{"formula": "La7O48Rb24Sb16Ti", "sg": "#12", "xc": "r2SCAN meta-GGA", "ρ [g/cc]": 4.75, "formation energy with respect to competing phases [meV/atom]": 24, "E_coh [eV/atom]": 4.47}
{"formula": "O6Sn2Ti", "sg": "#136", "xc": "an optimally tuned hybrid (PBE-based, with a spin-orbit correction)", "calculated lowest direct band gap minus fundamental band gap from the optimally tuned hybrid [eV]": 0.00}